Relaxed structures from a DFT study of these cases:
- an O vacancy with added H near the interface of amorphous SiO2 on β-Ga2O3(-201)
- an O vacancy near the interface of amorphous SiO2 on β-Ga2O3(-201)

They can include metastable forms and reference structures, such as a clean host or a free molecule. Learned potentials proposed many of the starting structures, and made any amorphous part.

A periodic cell (Ga60HO155Si33, net moment 1 μB), relaxed in HSE06:
249
Lattice="10.5862 0 0 0.3246 10.5813 0 0 0 27.0751" pbc="T T T"
Ga 4.099 6.859 0.305
Ga 7.989 0.619 0.37
Ga 10.253 2.922 0.661
Ga 1.748 4.791 0.696
O 9.77 1.142 0.842
O 3.5 5.193 0.838
O 5.815 7.204 0.916
O 8.039 9.426 0.905
O 1.42 3.053 1.111
O 8.963 6.565 1.058
O 2.063 0.344 1.215
Ga 6.371 8.866 1.335
O 10.757 8.909 1.271
O 6.931 1.667 1.404
O 3.033 8.024 1.383
O 4.107 2.407 1.484
O 6.282 4.504 1.471
O 5.13 10.136 1.534
O 9.058 3.892 1.586
O 0.824 6.009 1.692
Ga 4.546 4.116 2.216
Ga 0.142 0.104 2.278
Ga 5.31 1.241 2.336
Ga 7.428 3.259 2.299
Ga 6.569 6.131 2.339
Ga 9.025 8.49 2.281
Ga 2.466 2.123 2.404
Ga 1.48 7.574 2.427
Ga 3.517 9.634 2.418
Ga 9.678 5.497 2.545
O 7.191 8.033 2.981
O 0.774 1.556 3.299
O 1.7 9.338 3.328
O 9.515 10.085 3.257
O 2.961 3.713 3.39
O 5.061 5.71 3.385
O 10.025 7.314 3.423
O 3.469 0.77 3.457
O 5.771 2.897 3.455
O 7.941 5.354 3.456
O 6.357 0.126 3.636
O 8.52 2.3 3.65
O 10.709 4.407 3.728
O 4.53 8.564 3.679
O 2.312 6.563 3.79
Ga 8.024 0.629 4.169
Ga 10.213 2.712 4.189
Ga 1.831 4.849 4.231
Ga 4.035 6.901 4.269
Ga 6.184 9.075 4.261
Ga 1.536 9.438 5.224
Ga 3.408 0.951 5.298
Ga 5.584 3.1 5.263
Ga 7.765 5.247 5.297
Ga 9.929 7.34 5.29
O 3.209 9.856 5.84
O 5.087 1.426 5.867
O 7.273 3.572 5.854
O 9.456 5.669 5.886
O 1.021 7.791 5.854
O 0.036 0.05 5.992
O 7.88 0.73 6.044
O 6.578 6.436 6.03
O 8.722 8.528 6.001
O 2.255 2.156 6.078
O 10.085 2.83 6.059
O 4.431 4.284 6.067
O 1.668 4.941 6.094
O 3.844 7.055 6.111
O 6.015 9.182 6.083
Ga 0.675 1.578 7.047
Ga 9.382 10.056 7.03
Ga 6.091 0.377 7.118
Ga 8.286 2.48 7.063
Ga 2.882 3.705 7.091
Ga 10.496 4.571 7.107
Ga 5.047 5.811 7.096
Ga 2.069 6.697 7.092
Ga 7.196 7.945 7.105
Ga 4.223 8.817 7.119
O 9.483 1.234 8.062
O 1.095 3.335 8.14
O 8.938 3.972 8.145
O 3.261 5.443 8.11
O 0.52 6.114 8.124
O 5.444 7.572 8.097
O 2.668 8.233 8.111
O 7.604 9.701 8.087
O 4.83 10.387 8.087
O 6.76 1.899 8.152
O 1.659 0.5 8.286
O 3.915 2.66 8.344
O 6.094 4.739 8.31
O 8.244 6.838 8.295
O 10.395 8.975 8.262
Ga 3.333 0.998 8.863
Ga 7.771 5.168 8.902
Ga 9.925 7.305 8.851
Ga 1.493 9.412 8.877
Ga 5.593 3.086 8.959
Ga 9.351 1.353 9.896
Ga 0.968 3.429 10.011
Ga 3.13 5.543 9.962
Ga 5.313 7.65 9.963
Ga 7.438 9.829 9.963
O 4.825 5.96 10.449
O 7.019 8.106 10.419
O 9.149 10.272 10.428
O 0.415 1.781 10.558
O 2.641 3.893 10.597
O 3.098 1.164 10.681
O 9.822 7.343 10.712
O 4.231 8.906 10.696
O 1.314 9.436 10.716
O 5.938 0.366 10.785
O 5.607 3.239 10.815
O 7.67 5.214 10.767
O 2.053 6.796 10.767
O 10.398 4.613 10.88
O 8.341 2.351 11.165
Ga 0.517 6.203 11.679
Ga 7.977 7.078 11.676
Ga 10.189 9.184 11.656
Ga 4.575 10.569 11.686
Ga 5.744 4.916 11.796
Ga 2.724 8.376 11.758
Ga 1.462 0.706 11.884
Ga 8.813 4.148 11.894
Ga 6.403 1.853 11.985
Ga 3.521 2.853 12.021
O 6.348 6.494 12.559
O 8.618 8.67 12.556
O 2.998 10.043 12.638
O 10.382 0.189 12.654
O 4.7 1.559 12.716
Ga 9.103 1.442 12.832
O 4.193 4.445 12.84
O 0.708 7.857 12.843
O 1.915 2.32 12.891
O 8.98 5.895 12.928
O 1.446 5.173 12.996
O 3.709 7.322 13.009
O 7.463 0.792 13.168
O 6.918 3.647 13.156
O 9.692 3.123 13.278
H 5.815 9.226 13.332
Ga 3.111 5.737 13.602
Ga 0.836 3.56 13.704
Ga 5.495 7.65 13.75
Ga 7.681 9.52 13.937
Si 8.461 6.407 14.448
Si 0.566 7.838 14.474
O 7.367 7.577 14.571
Si 6.982 3.759 14.81
O 1.703 6.828 15.048
O 9.811 7.122 15.043
O 0.856 9.334 14.969
O 7.909 5.054 15.166
O 0.767 4.174 15.426
O 4.79 7.289 15.392
O 7.604 2.415 15.478
O 5.51 3.934 15.512
O 9.271 0.345 15.686
O 3.166 5.128 15.676
Si 1.53 5.468 15.952
Si 0.501 10.399 16.127
O 1.174 1.091 16.322
Si 8.086 1.203 16.419
Si 4.196 4.059 16.424
O 3.246 2.759 16.455
Si 4.836 8.03 16.779
O 3.891 9.367 16.887
O 6.839 0.34 16.993
O 6.361 8.468 17.17
Si 2.131 1.968 17.32
O 0.951 5.921 17.363
O 0.536 9.506 17.459
O 8.886 1.734 17.707
O 4.514 4.545 17.942
O 4.239 7.107 17.989
Si 6.731 9.757 18.059
O 8.063 4.135 18.2
O 3.029 1.036 18.261
O 1.29 2.915 18.335
Si 3.801 10.088 18.344
O 9.146 6.401 18.702
Si 4.875 5.887 18.814
O 6.472 6.13 18.832
Si 10.765 6.246 18.751
Si 8.426 2.72 18.873
O 5.346 10.081 18.892
Si 0.995 9.172 18.967
Si 7.895 5.458 19.114
O 7.973 9.474 19.067
O 2.576 9.423 19.193
O 0.758 7.622 19.313
O 7.068 2.184 19.583
Si 0.611 3.422 19.725
O 0.545 5.032 19.728
O 10.539 10.06 19.845
O 9.701 2.822 19.856
O 4.304 5.872 20.327
Si 8.996 9.77 20.292
O 7.9 4.972 20.656
O 8.114 0.441 21.124
Si 6.954 1.546 21.076
O 1.391 3.045 21.064
O 5.508 0.869 21.319
O 9.098 8.539 21.337
O 3.329 10.275 21.738
Si 4.394 5.576 21.934
Si 7.302 4.347 22.03
O 7.338 2.73 22.099
Si 4.141 0.816 22.177
O 3.543 2.295 22.152
O 5.737 4.712 22.168
Si 2.338 3.33 22.333
O 3.031 4.787 22.336
O 0.888 8.789 22.546
Si 9.831 8.65 22.782
Si 2.167 9.778 22.82
O 4.515 6.864 22.913
O 8.264 4.921 23.183
O 1.192 0.589 23.282
O 9.287 10 23.511
O 9.33 7.34 23.592
O 4.527 0.535 23.719
O 1.481 3.092 23.713
O 3.055 9.191 24.029
Si 8.267 6.224 24.138
O 6.734 6.655 24.243
Si 0.933 1.718 24.382
Si 5.221 7.186 24.369
O 5.524 8.771 24.619
Si 4.395 9.892 24.648
O 9.943 1.602 24.734
Si 9.001 0.257 24.89
O 7.685 0.753 25.649
O 8.7 5.808 25.619
O 4.292 6.695 25.579
O 1.689 1.417 25.796
O 9.911 9.721 25.928
O 4.077 10.443 26.136
O 10.799 7.247 26.309
O 1.786 9.379 26.328
Si 2.254 0.163 26.665
O 10.697 4.655 26.72
Si 0.355 8.793 26.699
Si 9.774 6.057 26.775

A periodic cell (Ga60HO155Si33, charge -1), relaxed in HSE06:
249
Lattice="10.5862 0 0 0.3246 10.5813 0 0 0 27.0751" pbc="T T T"
Ga 4.091 6.872 0.32
Ga 7.98 0.637 0.359
Ga 10.25 2.94 0.671
Ga 1.746 4.805 0.709
O 9.762 1.161 0.828
O 3.494 5.208 0.85
O 5.81 7.231 0.908
O 8.028 9.448 0.898
O 1.419 3.064 1.11
O 8.956 6.592 1.062
O 2.047 0.357 1.2
Ga 6.36 8.893 1.339
O 10.751 8.922 1.265
O 6.921 1.697 1.377
O 3.017 8.046 1.371
O 4.099 2.429 1.474
O 6.279 4.529 1.453
O 5.115 10.163 1.516
O 9.05 3.925 1.569
O 0.808 6.038 1.671
Ga 4.547 4.134 2.217
Ga 0.139 0.123 2.275
Ga 5.303 1.264 2.325
Ga 7.422 3.283 2.288
Ga 6.568 6.154 2.326
Ga 9.017 8.508 2.273
Ga 2.463 2.145 2.409
Ga 1.466 7.594 2.431
Ga 3.508 9.657 2.416
Ga 9.67 5.521 2.555
O 7.188 8.054 2.97
O 9.51 10.105 3.243
O 0.765 1.579 3.292
O 1.69 9.363 3.318
O 3.459 0.793 3.445
O 5.767 2.926 3.437
O 2.958 3.731 3.389
O 7.934 5.383 3.444
O 5.061 5.731 3.372
O 10.023 7.339 3.414
O 6.36 0.142 3.599
O 8.525 2.317 3.618
O 4.535 8.577 3.647
O 10.714 4.419 3.709
O 2.316 6.571 3.766
Ga 8.019 0.653 4.157
Ga 10.207 2.732 4.197
Ga 1.829 4.866 4.241
Ga 4.034 6.921 4.263
Ga 6.18 9.1 4.251
Ga 1.519 9.478 5.224
Ga 3.393 0.989 5.297
Ga 5.572 3.146 5.252
Ga 7.746 5.297 5.292
Ga 9.91 7.38 5.288
O 5.083 1.462 5.813
O 7.27 3.613 5.807
O 1.01 7.819 5.814
O 3.202 9.885 5.8
O 9.445 5.702 5.859
O 0.027 0.094 5.989
O 7.88 0.77 6.017
O 6.559 6.484 6.014
O 8.706 8.568 5.986
O 2.236 2.196 6.063
O 10.069 2.866 6.058
O 4.415 4.325 6.051
O 1.651 4.973 6.091
O 3.832 7.088 6.091
O 6.008 9.221 6.057
Ga 8.276 2.539 7.047
Ga 9.364 10.099 7.029
Ga 6.081 0.435 7.089
Ga 0.672 1.614 7.069
Ga 2.875 3.734 7.098
Ga 10.47 4.617 7.114
Ga 5.03 5.858 7.101
Ga 2.042 6.733 7.076
Ga 7.169 7.996 7.106
Ga 4.202 8.856 7.104
O 4.818 10.438 8.012
O 9.466 1.28 8.063
O 6.74 1.984 8.067
O 1.075 3.373 8.131
O 8.9 4.039 8.127
O 3.248 5.484 8.089
O 0.478 6.172 8.096
O 5.423 7.627 8.082
O 2.625 8.276 8.05
O 7.595 9.759 8.057
O 1.668 0.53 8.29
O 3.908 2.678 8.326
O 6.07 4.782 8.3
O 8.212 6.894 8.294
O 10.381 9.022 8.252
Ga 3.357 1.004 8.9
Ga 7.732 5.23 8.92
Ga 9.892 7.363 8.858
Ga 1.487 9.445 8.889
Ga 5.576 3.114 8.964
Ga 9.325 1.379 9.901
Ga 3.106 5.629 9.939
Ga 7.363 9.962 9.93
Ga 0.951 3.475 10.007
Ga 5.231 7.806 9.963
O 6.941 8.241 10.441
O 4.037 9.081 10.433
O 5.924 0.709 10.47
O 0.388 1.823 10.549
O 4.789 6.098 10.451
O 9.091 10.317 10.455
O 2.625 3.97 10.565
O 3.087 1.26 10.687
O 1.954 6.851 10.658
O 9.74 7.391 10.716
O 1.218 9.473 10.714
O 5.571 3.42 10.801
O 10.332 4.647 10.806
O 7.625 5.305 10.787
O 8.31 2.407 11.153
Ga 0.455 6.241 11.615
Ga 4.241 0.062 11.726
Ga 7.93 7.141 11.71
Ga 2.684 8.501 11.667
Ga 10.117 9.217 11.714
Ga 5.693 5.088 11.818
Ga 1.423 0.79 11.883
Ga 6.364 1.991 11.875
Ga 8.787 4.187 11.894
Ga 3.509 2.95 11.989
H 5.748 9.698 12.268
O 8.536 8.703 12.615
O 2.933 10.146 12.603
O 10.339 0.225 12.679
O 4.703 1.697 12.679
O 6.36 6.606 12.659
Ga 9.043 1.458 12.826
O 4.151 4.569 12.842
O 3.659 7.503 12.84
O 0.648 7.843 12.84
O 1.914 2.388 12.854
O 1.392 5.208 12.894
O 8.985 5.847 12.938
O 7.369 0.808 13.063
O 9.703 3.115 13.242
O 6.915 3.617 13.174
Ga 3.046 5.952 13.357
Ga 7.091 9.668 13.421
Ga 0.839 3.609 13.67
Ga 6.029 7.69 14.199
Si 0.669 7.702 14.462
Si 8.652 6.107 14.568
Si 7.045 3.602 14.827
O 1.906 6.706 14.957
O 7.53 7.08 15.046
O 0.92 9.181 15.03
O 10.034 6.836 15.064
O 8.241 4.645 15.181
O 7.544 2.157 15.407
O 0.938 4.127 15.406
O 4.734 7.252 15.393
O 5.624 3.89 15.611
O 9.288 0.183 15.715
Si 1.679 5.411 15.994
O 3.262 5.077 16.091
Si 0.545 10.296 16.128
O 1.21 1.012 16.276
Si 8.096 1.044 16.419
O 3.4 2.602 16.496
Si 4.312 3.945 16.561
Si 4.766 7.895 16.833
O 6.866 0.173 17.01
O 3.811 9.217 16.988
O 6.286 8.348 17.233
Si 2.181 1.876 17.279
O 0.931 5.965 17.3
O 0.606 9.48 17.509
O 8.872 1.683 17.671
O 4.227 6.916 18.021
O 4.712 4.335 18.105
Si 6.705 9.634 18.09
O 8.075 4.092 18.229
O 2.964 0.919 18.297
O 1.339 2.867 18.263
Si 3.774 9.988 18.416
Si 0.194 6.207 18.712
O 9.16 6.355 18.724
Si 8.451 2.662 18.855
Si 4.93 5.757 18.88
O 6.508 6.106 18.938
O 5.332 10.014 18.924
Si 1.004 9.11 19.019
O 7.942 9.361 19.112
Si 7.926 5.408 19.156
O 0.754 7.561 19.345
O 2.579 9.333 19.316
O 7.111 2.12 19.592
Si 0.66 3.362 19.655
O 0.581 4.967 19.651
O 9.756 2.745 19.804
O 10.516 9.989 19.875
Si 8.977 9.683 20.316
O 4.324 5.798 20.381
O 7.954 4.901 20.698
O 1.45 3.011 21.002
O 8.096 0.356 21.147
Si 6.97 1.492 21.081
O 5.507 0.848 21.313
O 9.095 8.46 21.368
O 3.339 10.238 21.757
Si 4.416 5.517 21.978
O 7.362 2.667 22.115
Si 7.33 4.286 22.062
Si 4.152 0.777 22.187
O 3.544 2.249 22.19
O 5.765 4.656 22.214
Si 2.338 3.291 22.314
O 3.046 4.738 22.378
O 0.895 8.742 22.567
Si 9.838 8.593 22.804
Si 2.175 9.734 22.832
O 4.531 6.816 22.943
O 8.275 4.861 23.231
O 1.193 0.542 23.291
O 9.283 9.945 23.52
O 9.349 7.284 23.62
O 4.563 0.48 23.718
O 1.434 3.06 23.664
O 3.071 9.149 24.036
Si 8.275 6.178 24.166
O 6.745 6.626 24.256
Si 0.913 1.692 24.362
Si 5.231 7.149 24.398
O 9.922 1.574 24.7
O 5.528 8.733 24.664
Si 4.402 9.86 24.66
Si 8.982 0.233 24.881
O 7.667 0.743 25.632
O 4.293 6.657 25.597
O 8.693 5.783 25.655
O 1.673 1.425 25.78
O 9.892 9.722 25.939
O 4.062 10.448 26.127
O 10.789 7.254 26.301
O 1.769 9.392 26.307
Si 2.239 0.172 26.655
O 10.707 4.664 26.72
Si 0.347 8.798 26.699
Si 9.779 6.062 26.795

A periodic cell (Ga60HO155Si33, charge -1), relaxed in HSE06:
249
Lattice="10.5862 0 0 0.3246 10.5813 0 0 0 27.0751" pbc="T T T"
Ga 4.097 6.86 0.313
Ga 7.987 0.616 0.378
Ga 10.25 2.919 0.671
Ga 1.749 4.787 0.702
O 9.769 1.139 0.842
O 3.501 5.189 0.829
O 5.815 7.203 0.917
O 8.034 9.422 0.901
O 1.42 3.047 1.105
O 8.964 6.571 1.062
O 2.062 0.341 1.215
O 10.758 8.909 1.269
O 6.923 1.666 1.399
O 3.027 8.024 1.381
Ga 6.368 8.865 1.352
O 4.104 2.4 1.481
O 6.278 4.499 1.466
O 5.124 10.133 1.533
O 9.048 3.898 1.572
O 0.817 6.014 1.677
Ga 4.545 4.109 2.219
Ga 0.142 0.097 2.283
Ga 5.305 1.235 2.343
Ga 7.423 3.256 2.302
Ga 6.565 6.125 2.339
Ga 9.025 8.481 2.278
Ga 2.464 2.117 2.407
Ga 1.477 7.568 2.436
Ga 3.518 9.628 2.431
Ga 9.673 5.496 2.552
O 7.194 8.025 2.98
O 9.512 10.078 3.249
O 0.773 1.553 3.292
O 1.7 9.332 3.328
O 2.957 3.71 3.379
O 5.056 5.702 3.379
O 10.027 7.309 3.42
O 3.469 0.764 3.459
O 5.766 2.891 3.453
O 7.935 5.346 3.451
O 6.362 0.108 3.622
O 8.526 2.287 3.628
O 10.716 4.392 3.704
O 4.542 8.547 3.668
O 2.32 6.547 3.777
Ga 8.024 0.622 4.169
Ga 10.212 2.705 4.191
Ga 1.83 4.84 4.238
Ga 4.037 6.891 4.28
Ga 6.189 9.064 4.274
Ga 1.532 9.431 5.234
Ga 3.403 0.94 5.31
Ga 5.575 3.096 5.267
Ga 7.752 5.249 5.302
Ga 9.917 7.34 5.296
O 7.272 3.563 5.828
O 1.019 7.777 5.834
O 3.212 9.838 5.827
O 5.088 1.415 5.851
O 9.454 5.657 5.857
O 0.029 0.046 5.979
O 7.878 0.728 6.031
O 10.082 2.825 6.048
O 6.559 6.439 6.015
O 8.705 8.528 5.984
O 2.246 2.151 6.065
O 4.417 4.279 6.06
O 1.657 4.932 6.088
O 3.834 7.047 6.112
O 6.007 9.176 6.084
Ga 9.37 10.052 7.032
Ga 6.081 0.371 7.122
Ga 0.672 1.57 7.053
Ga 8.279 2.478 7.056
Ga 2.871 3.693 7.1
Ga 10.484 4.569 7.106
Ga 5.034 5.809 7.109
Ga 2.054 6.691 7.096
Ga 7.181 7.943 7.119
Ga 4.211 8.807 7.139
O 9.484 1.229 8.041
O 6.751 1.899 8.128
O 1.086 3.328 8.129
O 8.925 3.974 8.118
O 3.242 5.43 8.101
O 0.499 6.115 8.106
O 5.433 7.562 8.105
O 2.646 8.229 8.101
O 7.601 9.703 8.077
O 4.817 10.383 8.07
O 10.391 8.963 8.24
O 1.666 0.483 8.275
O 3.909 2.636 8.336
O 6.096 4.719 8.278
O 8.245 6.821 8.261
Ga 3.334 0.977 8.899
Ga 7.761 5.165 8.906
Ga 9.909 7.304 8.863
Ga 1.477 9.406 8.892
Ga 5.584 3.079 8.954
Ga 9.354 1.356 9.88
Ga 0.956 3.425 10.012
Ga 3.107 5.533 9.964
Ga 5.311 7.628 10.003
Ga 7.423 9.841 9.972
O 4.814 5.918 10.402
O 7.029 8.107 10.372
O 9.141 10.277 10.406
O 0.431 1.761 10.527
O 2.635 3.872 10.581
O 5.882 0.375 10.72
O 3.095 1.133 10.705
O 2.023 6.785 10.748
O 9.805 7.348 10.709
O 4.195 8.888 10.675
O 1.283 9.428 10.721
O 5.597 3.232 10.802
O 10.391 4.625 10.842
O 7.646 5.215 10.751
O 8.367 2.405 11.077
Ga 0.485 6.21 11.675
Ga 7.947 7.141 11.726
Ga 10.137 9.194 11.692
Ga 5.747 4.914 11.795
Ga 2.693 8.363 11.76
Ga 4.585 10.509 11.754
Ga 1.452 0.689 11.877
Ga 6.367 1.842 11.938
Ga 8.8 4.165 11.861
Ga 3.506 2.827 12.014
O 6.271 6.561 12.444
O 10.367 0.207 12.647
O 8.593 8.684 12.599
O 2.963 10.023 12.648
O 4.683 1.549 12.716
Ga 9.084 1.467 12.777
O 4.178 4.428 12.822
O 0.696 7.852 12.847
O 1.899 2.311 12.885
O 8.963 5.884 12.909
O 1.422 5.163 12.98
O 3.675 7.302 12.986
O 7.445 0.877 13.061
O 6.905 3.711 13.143
O 9.685 3.138 13.243
H 5.628 9.226 13.17
Ga 3.093 5.723 13.561
Ga 0.821 3.552 13.693
Ga 5.495 7.698 13.729
Ga 7.764 9.603 14.229
Si 8.451 6.346 14.452
Si 0.542 7.828 14.477
O 7.264 7.382 14.567
Si 7.008 3.742 14.796
O 1.675 6.806 15.045
O 9.779 7.122 15.036
O 0.87 9.315 14.989
O 8.031 4.948 15.185
O 7.564 2.36 15.444
O 0.798 4.144 15.427
O 4.718 7.393 15.37
O 5.546 3.977 15.518
O 9.38 0.425 15.733
O 3.181 5.133 15.693
Si 1.542 5.45 15.95
Si 0.569 10.402 16.143
O 1.29 1.055 16.357
Si 8.095 1.182 16.403
Si 4.236 4.087 16.432
O 3.314 2.767 16.506
Si 4.824 8.083 16.77
O 3.894 9.428 16.934
O 6.866 0.375 17.1
O 6.355 8.491 17.175
Si 2.198 1.969 17.358
O 0.955 5.901 17.364
O 0.579 9.506 17.478
O 8.877 1.795 17.682
O 4.562 4.586 17.949
O 4.245 7.144 17.989
Si 6.743 9.752 18.091
O 8.033 4.175 18.22
O 1.315 2.914 18.346
O 3.081 1.071 18.352
Si 3.827 10.111 18.404
O 9.171 6.415 18.728
Si 4.895 5.934 18.814
Si 0.204 6.246 18.753
Si 8.416 2.75 18.858
O 6.489 6.197 18.874
Si 1.021 9.171 18.983
O 5.369 10.06 18.954
Si 7.902 5.496 19.135
O 7.981 9.428 19.098
O 2.593 9.444 19.242
O 0.798 7.616 19.318
O 7.075 2.206 19.598
Si 0.618 3.426 19.722
O 0.571 5.036 19.738
O 9.699 2.85 19.841
O 10.551 10.046 19.863
O 4.314 5.9 20.33
Si 9.006 9.76 20.302
O 7.913 5.004 20.678
O 8.126 0.443 21.122
Si 6.975 1.557 21.081
O 1.382 3.041 21.073
O 5.53 0.885 21.346
O 9.108 8.537 21.359
O 3.348 10.283 21.754
Si 4.402 5.584 21.929
Si 7.312 4.358 22.037
O 7.361 2.74 22.109
Si 4.156 0.829 22.189
O 3.549 2.303 22.154
O 5.743 4.714 22.171
Si 2.34 3.336 22.329
O 3.037 4.793 22.327
O 0.901 8.792 22.563
Si 9.843 8.654 22.798
Si 2.179 9.786 22.827
O 4.522 6.865 22.919
O 8.267 4.927 23.2
O 1.199 0.597 23.281
O 9.3 10.01 23.518
O 9.34 7.348 23.613
O 4.529 0.553 23.736
O 1.493 3.099 23.718
O 3.064 9.199 24.037
Si 8.274 6.23 24.153
O 6.74 6.663 24.254
Si 0.946 1.724 24.386
Si 5.226 7.194 24.373
O 5.534 8.78 24.611
O 9.957 1.608 24.743
Si 4.403 9.9 24.655
Si 9.012 0.264 24.899
O 8.703 5.811 25.633
O 4.296 6.71 25.583
O 7.694 0.76 25.652
O 1.708 1.415 25.793
O 9.915 9.722 25.931
O 4.086 10.438 26.146
O 10.802 7.248 26.307
O 1.788 9.381 26.324
Si 2.261 0.161 26.67
O 10.702 4.654 26.719
Si 0.36 8.793 26.702
Si 9.783 6.057 26.786
